DFT results

[r2SCAN+rVV10] Al1 Ga2 Te3 (C2/m), T = 600 K: phonon thermal conductivity in the a direction inside one 100 nm grain = 0.62 W/(m·K), b-axis lattice thermal conductivity of a single 100 nm grain = 3.4 W/(m·K), c-axis κph within one 100 nm crystallite = 0.83 W/(m·K)
[r2SCAN] KCuPO4 (Cmce), at 300 K: phonon thermal conductivity in the a direction inside one 100 nm grain = 2.8 W/(m·K), b-axis lattice thermal conductivity of a single 100 nm grain = 1.4 W/(m·K), c-axis κph within one 100 nm crystallite = 0.91 W/(m·K)
[r2SCAN+U] Nb3 O6 Ti1 (R3̄), T = 600 K: phonon thermal conductivity in the a direction inside one 100 nm grain = 3.5 W/(m·K), b-axis lattice thermal conductivity of a single 100 nm grain = 3.5 W/(m·K), c-axis κph within one 100 nm crystallite = 4.1 W/(m·K)
[r2SCAN+U] Ni(VO)2(PO4)2 (P21/c), at 300 K: phonon thermal conductivity in the a direction inside one 100 nm grain = 3.9 W/(m·K), b-axis lattice thermal conductivity of a single 100 nm grain = 3.9 W/(m·K), c-axis κph within one 100 nm crystallite = 3.2 W/(m·K)
[r2SCAN] rhabdophane-type YPO₄, T = 600 K: phonon thermal conductivity in the a direction inside one 100 nm grain = 1.6 W/(m·K), b-axis lattice thermal conductivity of a single 100 nm grain = 1.6 W/(m·K), c-axis κph within one 100 nm crystallite = 2.5 W/(m·K)
[r2SCAN] Lu3 O7 Ru1 (Amm2), T = 600 K: phonon thermal conductivity in the a direction inside one 100 nm grain = 2.2 W/(m·K), b-axis lattice thermal conductivity of a single 100 nm grain = 1.5 W/(m·K), c-axis κph within one 100 nm crystallite = 1.3 W/(m·K)
[r2SCAN] La1 N4 Nb1 Sr2 (Pmn2₁), T = 300 K: phonon thermal conductivity in the a direction inside one 100 nm grain = 4.3 W/(m·K), b-axis lattice thermal conductivity of a single 100 nm grain = 2.7 W/(m·K), c-axis κph within one 100 nm crystallite = 5.8 W/(m·K)
[r2SCAN] Ba1 Ca1 Ge1 (P4/nmm), T = 300 K: phonon thermal conductivity in the a direction inside one 100 nm grain = 1.7 W/(m·K), b-axis lattice thermal conductivity of a single 100 nm grain = 1.7 W/(m·K), c-axis κph within one 100 nm crystallite = 0.81 W/(m·K)
[r2SCAN] O7 Sc1 Si2 Y1 (C2), T = 300 K: phonon thermal conductivity in the a direction inside one 100 nm grain = 5.5 W/(m·K), b-axis lattice thermal conductivity of a single 100 nm grain = 4.0 W/(m·K), c-axis κph within one 100 nm crystallite = 5.0 W/(m·K)
[r2SCAN] Ge1 Mg1 O4 Zn1 (P4₁22), T = 300 K: phonon thermal conductivity in the a direction inside one 100 nm grain = 5.4 W/(m·K), b-axis lattice thermal conductivity of a single 100 nm grain = 5.4 W/(m·K), c-axis κph within one 100 nm crystallite = 5.7 W/(m·K)
[r2SCAN] F1 O4 P1 Zr1 (C2/c), T = 300 K: phonon thermal conductivity in the a direction inside one 100 nm grain = 5.0 W/(m·K), b-axis lattice thermal conductivity of a single 100 nm grain = 1.4 W/(m·K), c-axis κph within one 100 nm crystallite = 4.8 W/(m·K)
[r2SCAN] Au3 S3 Sb1 (R3c), T = 600 K: phonon thermal conductivity in the a direction inside one 100 nm grain = 0.40 W/(m·K), b-axis lattice thermal conductivity of a single 100 nm grain = 0.40 W/(m·K), c-axis κph within one 100 nm crystallite = 0.56 W/(m·K)
[r2SCAN] O5 Sc2 Ti1 (Cmc2₁), T = 300 K: phonon thermal conductivity in the a direction inside one 100 nm grain = 6.5 W/(m·K), b-axis lattice thermal conductivity of a single 100 nm grain = 4.7 W/(m·K), c-axis κph within one 100 nm crystallite = 5.8 W/(m·K)
[r2SCAN] Sr2PdSn2O8 (C2/m), at 600 K: phonon thermal conductivity in the a direction inside one 100 nm grain = 2.6 W/(m·K), b-axis lattice thermal conductivity of a single 100 nm grain = 3.9 W/(m·K), c-axis κph within one 100 nm crystallite = 3.8 W/(m·K)
[r2SCAN+U] Al1 Co1 Ga1 O4 (P4₁22), T = 300 K: phonon thermal conductivity in the a direction inside one 100 nm grain = 7.9 W/(m·K), b-axis lattice thermal conductivity of a single 100 nm grain = 7.9 W/(m·K), c-axis κph within one 100 nm crystallite = 8.9 W/(m·K)
[r2SCAN] chalcopyrite ZnSiN₂, T = 600 K: phonon thermal conductivity in the a direction inside one 100 nm grain = 8.6 W/(m·K), b-axis lattice thermal conductivity of a single 100 nm grain = 8.6 W/(m·K), c-axis κph within one 100 nm crystallite = 8.8 W/(m·K)
[r2SCAN] Ba1 O2 Se2 Sr1 Zn2 (P3m1), T = 300 K: phonon thermal conductivity in the a direction inside one 100 nm grain = 3.2 W/(m·K), b-axis lattice thermal conductivity of a single 100 nm grain = 3.2 W/(m·K), c-axis κph within one 100 nm crystallite = 1.4 W/(m·K)
[r2SCAN] ZnGeTeO6 (P312), at 600 K: phonon thermal conductivity in the a direction inside one 100 nm grain = 3.5 W/(m·K), b-axis lattice thermal conductivity of a single 100 nm grain = 3.5 W/(m·K), c-axis κph within one 100 nm crystallite = 2.4 W/(m·K)
[r2SCAN+rVV10] Fe1 S6 Ta2 (Cm), T = 600 K: phonon thermal conductivity in the a direction inside one 100 nm grain = 8.0 W/(m·K), b-axis lattice thermal conductivity of a single 100 nm grain = 7.9 W/(m·K), c-axis κph within one 100 nm crystallite = 1.4 W/(m·K)
[r2SCAN+U] Ca1 Co1 La1 Nb1 O6 (Pc), T = 600 K: phonon thermal conductivity in the a direction inside one 100 nm grain = 1.7 W/(m·K), b-axis lattice thermal conductivity of a single 100 nm grain = 1.5 W/(m·K), c-axis κph within one 100 nm crystallite = 1.6 W/(m·K)
[r2SCAN+U] orthorhombic LuMnO₃, T = 600 K: phonon thermal conductivity in the a direction inside one 100 nm grain = 1.9 W/(m·K), b-axis lattice thermal conductivity of a single 100 nm grain = 2.6 W/(m·K), c-axis κph within one 100 nm crystallite = 2.2 W/(m·K)
[r2SCAN+U] Cu1 Fe4 Ni1 O8 (C2/m), T = 600 K: phonon thermal conductivity in the a direction inside one 100 nm grain = 5.0 W/(m·K), b-axis lattice thermal conductivity of a single 100 nm grain = 6.7 W/(m·K), c-axis κph within one 100 nm crystallite = 5.9 W/(m·K)
[r2SCAN] Ag2AlF5 (Immm), at 300 K: phonon thermal conductivity in the a direction inside one 100 nm grain = 3.4 W/(m·K), b-axis lattice thermal conductivity of a single 100 nm grain = 1.8 W/(m·K), c-axis κph within one 100 nm crystallite = 1.1 W/(m·K)
[r2SCAN+rVV10] Cd2 S1 Te1 (P4̄m2), T = 300 K: phonon thermal conductivity in the a direction inside one 100 nm grain = 2.4 W/(m·K), b-axis lattice thermal conductivity of a single 100 nm grain = 2.4 W/(m·K), c-axis κph within one 100 nm crystallite = 1.7 W/(m·K)